Computed values

formula & space group & theory & transverse sound velocity v_t of the polycrystalline aggregate [km s⁻¹] & θ_D^el [K] \\
\hline
monoclinic zinc cadmium tin oxide ZnCdSn2O6 & No. 8 & PBE & 2.922 & 405.1 \\